Within DFT-LDA, Ni2SeTe [No. 99] is found to have a near-Fermi-level density of states (DOS, window half-width ≈ 0.2 eV) of 0.840 states/eV per atom, a mean Fermi velocity ⟨v_F⟩ of 3.875 10⁵ m/s, a VRH shear modulus G of 34.46 GPa, an E_VRH of 88.37 GPa, an elastic tensor component C11 of 121.4 GPa and an elastic tensor component C12 of 58.40 GPa.
Within HSE06 hybrid DFT, a sheet of Tl2Ti2AsPSe10 [Cm] (1 layer) is found to have a computed direct gap E_g,dir of 1.834 eV.